Calculated properties

crystal; space group; system; theory; QTAIM (Bader) net atomic charge of Mn at the saddle point [e]; local magnetic moment on Mn in the transition state [Bohr magnetons]; V_rel (saddle point) [Å^3]; d_min(Mn-Si) at the TS [Å]; d_min(Mn-Nb) at the TS [Å]
hexagonal NbSi₂; P6₂22; vacancy-mediated migration of Mn, on Nb's site, paired with a vacancy of Nb; r2SCAN; 0.44; 2.55; -2.5; 2.43; 3.14